MACE-MPA-0 (machine-learned potential) predicts that GeSb2Se2Te2 in R-3m (remark: without LO-TO splitting) has a highest phonon wavenumber at q = 0 (without LO–TO splitting) of 163 cm⁻¹.
MACE-MPA-0 (machine-learned potential) predicts that SrZrAg2Ga2 in Imm2 (remark: without LO-TO splitting) has a highest phonon wavenumber at q = 0 (without LO–TO splitting) of 186 cm⁻¹.
PET-OMAD-S (machine-learned potential) predicts that Sn2GeSeTe2 in P3m1 (remark: without LO-TO splitting) has a highest phonon wavenumber at q = 0 (without LO–TO splitting) of 152 cm⁻¹.
PET-OMAD-S (machine-learned potential) predicts that VTaC2 in P4/mmm (remark: without LO-TO splitting) has a highest phonon wavenumber at q = 0 (without LO–TO splitting) of 694 cm⁻¹.
PET-OMat-S (machine-learned potential) gives Nb2TiC3 in Immm (remark: without LO-TO splitting) a highest phonon wavenumber at q = 0 (without LO–TO splitting) of 618 cm⁻¹.
PET-OMAD-S (machine-learned potential) predicts that PtCuSn2 in P-3m1 (remark: without LO-TO splitting) has a highest phonon wavenumber at q = 0 (without LO–TO splitting) of 229 cm⁻¹.
PBEsol predicts that ScInN2 in R-3m (remark: without LO-TO splitting) has a highest phonon wavenumber at q = 0 (without LO–TO splitting) of 585 cm⁻¹.
SevenNet-0 (machine-learned potential) gives ScHgGaO4 in R3m (remark: without LO-TO splitting) a highest phonon wavenumber at q = 0 (without LO–TO splitting) of 600 cm⁻¹.